First-principles data

AlZn3GaSe6 (space group R3m, No. 160) by rVV10 (remark: without LO-TO splitting) -> highest phonon wavenumber at q = 0 (without LO–TO splitting) 324 1/cm
BaMgS2 (space group Pmmn) by DFT (PBEsol) -> volume 24.7 Å3/atom